DFT results

reaction MoI$_4$* + SiH$_3$* → MoI$_3$* + SiH$_3$I* on the Si-terminated Mo$_3$Si(110) surface
functional: optB88-vdW//rev-vdW-DF2
remark: the same calculation in rev-vdW-DF2 missed its lab check; a lower minimum lies just before the saddle; only an estimate, as no saddle converged
barrier height from the separately adsorbed reactants: 1.06 eV

the reaction TaBr2* + H* → TaBr* + HBr* on Al-terminated Al3Ta(110)
functional: r²SCAN+rVV10//rev-vdW-DF2
remark: the same calculation in rev-vdW-DF2 missed its lab check
barrier height from the separately adsorbed reactants: 1.84 eV

the reaction ScCp2Cl* + H* → ScCpCl* + CpH* on Sc/Si-terminated ScSi(010) (axes c < a < b)
functional: optB88-vdW//rev-vdW-DF2
remark: the same calculation in rev-vdW-DF2 missed its lab check; the saddle is only one stage's, and another may be higher; DFT didn't follow the whole path
barrier height from the separately adsorbed reactants: 1.36 eV

RuCl2(CO)3* + BH2* → RuCl(CO)3* + BH2Cl* on Ru(0001)
functional: optB88-vdW//rev-vdW-DF2
remark: the same calculation in rev-vdW-DF2 missed its lab check; only an estimate, as no saddle converged
barrier height from the separately adsorbed reactants: 0.53 eV

surface reaction acac(ads) + O(ads) → CH$_3$C(O)CHC(CH$_2$)O(ads) + OH(ads) on Mo(111), acac: acetylacetonate
functional: r²SCAN+rVV10//rev-vdW-DF2
remark: the same calculation in rev-vdW-DF2 missed its lab check
barrier height from the separately adsorbed reactants: 0.81 eV

TiCl$_4$* + H* → TiCl$_3$* + HCl* on the Si-terminated TiSi(210) surface (b < c < a)
functional: optB88-vdW//rev-vdW-DF2
remark: the same calculation in rev-vdW-DF2 missed its lab check
barrier height from the separately adsorbed reactants: 1.47 eV

the reaction H2O* + Cl* → HCl* + OH* on Ni(111)
functional: RPBE//rev-vdW-DF2
barrier height from the separately adsorbed reactants: 1.25 eV

Ti(NH$_2$)F* + H* → Ti(NH$_2$)* + HF* on TiN(100) (N/Ti termination)
functional: rev-vdW-DF2
remark: this method missed its lab check; freeing the products takes more than this barrier; a much lower path may exist; a reactant or product has no intact minimum
barrier height from the separately adsorbed reactants: 2.54 eV

surface reaction RhCl(CO)$_2$(ads) + AlH$_3$(ads) → AlH$_3$Cl(ads) + Rh(CO)$_2$(ads) on Al/Rh-terminated RhAl(110)
functional: r²SCAN+rVV10//rev-vdW-DF2
remark: the same calculation in rev-vdW-DF2 missed its lab check; further bonds break past the saddle
barrier height from the separately adsorbed reactants: 0.91 eV

the reaction H2* + Cl* → HCl* + H* on Rh(111) precovered with 6.0 I per nm², 1.01 nm² cell
functional: optB88-vdW//rev-vdW-DF2
remark: the same calculation in rev-vdW-DF2 missed its lab check on clean surfaces' barriers; DFT didn't follow the whole path
barrier height from the separately adsorbed reactants: 0.97 eV
reverse reaction barrier with respect to separately adsorbed products: 0.67 eV

conversion of adsorbed C$_2$H$_5$ and adsorbed oxygen into adsorbed CH$_3$CH and adsorbed OH on W(110)
functional: r²SCAN+rVV10//rev-vdW-DF2
remark: the same calculation in rev-vdW-DF2 missed its lab check
barrier height from the separately adsorbed reactants: 1.43 eV

conversion of adsorbed IrF$_6$ and adsorbed aluminum into adsorbed IrF$_5$ and adsorbed AlF on Ir(111)
functional: RPBE//rev-vdW-DF2
remark: the barrier may be too low, as DFT didn't follow the whole path
barrier height from the separately adsorbed reactants: 0.40 eV

reaction Ti(CH$_3$)F$_3$* + H* → TiF$_3$* + CH$_4$* on Al-terminated γ-TiAl(110)
functional: r²SCAN+rVV10//rev-vdW-DF2
remark: the same calculation in rev-vdW-DF2 missed its lab check; a much lower path may exist; the slab's lower magnetic state isn't used
barrier height from the separately adsorbed reactants: 1.45 eV

reaction NiCp(NO)* + H* → Ni(NO)* + CpH* on Ni/Si-terminated NiSi(111)
functional: r²SCAN+rVV10//rev-vdW-DF2
remark: the same calculation in rev-vdW-DF2 missed its lab check; the path may rise further; a lower path, on which other bonds change too, may exist; only an estimate, as no saddle converged; further bonds break past the saddle
barrier height from the separately adsorbed reactants: 2.02 eV

reaction CNC(CH3)NC* + O* → CNC(CH2)NC* + OH* on the Co(0001) surface
functional: rev-vdW-DF2
remark: this method missed its lab check
barrier height from the separately adsorbed reactants: 1.32 eV

reaction Ta(N(CH3)2)2(NH2)* + H* → Ta(N(CH3)2)(NH2)* + HN(CH3)2* on N-terminated ε-TaN(10-11)
functional: r²SCAN+rVV10//rev-vdW-DF2
remark: the same calculation in rev-vdW-DF2 missed its lab check; the saddle is only one stage's, and another may be higher; DFT didn't follow the whole path
barrier height from the separately adsorbed reactants: 2.50 eV